Simulation summary

Rh-Sn compound RhSn (#12) / DFT-LDA (remark: doubtful: it includes the strain energy of another functional's geometry) / formation energy: -0.42 eV/atom
V-Ta-Ir compound V2TaIr9 (#123) / r2SCAN meta-GGA / formation energy: -0.59 eV/atom